Calculated properties

## rhombohedral Fe6Nb7 [R-3m], (10-11) face, d_slab = 8.4 Å
r²SCAN+rVV10 results
density of states within about 0.2 eV of the Fermi level: 0.945 states/eV per atom
spin polarisation near the Fermi level: -6.84 %
largest spin moment on one atom: 3.073 μB

## SrPtIn [P213], (001) surface, 7.0 Å film
vdW-DF3-opt1 results
density of states within about 0.2 eV of the Fermi level: 0.442 states/eV per atom

## tetragonal YC2 [I4/mmm], (001) surface, 6.1 Å film
r2SCAN meta-GGA results
density of states within about 0.2 eV of the Fermi level: 0.281 states/eV per atom

## Fe4ZnGa [C2/m]
HISS results
density of states within about 0.2 eV of the Fermi level: 0.237 states/eV per atom
spin polarisation near the Fermi level: -7.01 %
largest spin moment on one atom: 2.929 μB

## orthorhombic ordered Hf0.5Ti0.5Si2 [Pmma], (110) face, d_slab = 7.6 Å
r²SCAN+SOC results
density of states within about 0.2 eV of the Fermi level: 0.377 states/eV per atom

## PdLaSb2, thin (100)-oriented layer, ca. 9 Å thick, outermost antimony exchanged for bismuth
optPBE-vdW results
density of states within about 0.2 eV of the Fermi level: 0.648 states/eV per atom

## tetragonal Pd4Sr2P3 [I-4m2]
HLE17 results
density of states within about 0.2 eV of the Fermi level: 0.399 states/eV per atom

## orthorhombic PtNbGe [Pnma], (001) face, d_slab = 3.7 Å
optB88-vdW results
density of states within about 0.2 eV of the Fermi level: 0.812 states/eV per atom